Simulation summary

Within DFT (r2SCAN), Fe2Ir (I4/mmm) is found to have a net spin moment of 2.3 μB/atom.
monoclinic CoFeO₂(OH)₂ (Pm, #6) was studied in DFT (r2SCAN), where its net spin moment equals 0.0 μB/atom.
CsNb3S6 (P-62m) was studied in r2SCAN+rVV10, where its net spin moment equals 0.1 μB/atom.
Within DFT (r2SCAN), Y2Cu6Zn11 (R-3m) is found to have a net spin moment of 0.0 μB/atom.
Within DFT-PBE, hexagonal KSnAs (P6₃mc, #186) is found to have a net spin moment of 0.0 μB/atom.
PbMgSiO4 (P1) was studied in DFT-PBE, where its net spin moment equals 0.0 μB/atom.
LiTaWO6 (Ima2) was studied in DFT (r2SCAN), where its net spin moment equals 0.0 μB/atom.
Within DFT-PBE, monoclinic Hf₂IrGe (P2₁/m, #11) is found to have a net spin moment of 0.0 μB/atom.
Within DFT-PBE, hexagonal LiSc₂Al₃ (P6₃/mmc, #194) is found to have a net spin moment of 0.0 μB/atom.
TiNiSi-type LaPdSn was studied in DFT-PBE, where its net spin moment equals 0.0 μB/atom.
Within r2SCAN+U, Cu3Mn5O12 (Im-3) is found to have a net spin moment of 0.7 μB/atom.
cubic LiMg₂Rh (Fm3̄m, #225) was studied in DFT (r2SCAN), where its net spin moment equals 0.0 μB/atom.
cubic strontium monochloride (Fm3̄m, #225) was studied in DFT-PBE, where its net spin moment equals 0.0 μB/atom.
Within DFT-PBE, La3Tl5 (Cmcm) is found to have a net spin moment of 0.0 μB/atom.
Within r2SCAN+rVV10, cubic sodium tetrathiotantalate (P4̄3n, #218) is found to have a net spin moment of 0.0 μB/atom.
Within rev-vdW-DF2, rhombohedral CaBi₂Te₂Se₂ (R3̄m, #166) is found to have a net spin moment of 0.0 μB/atom.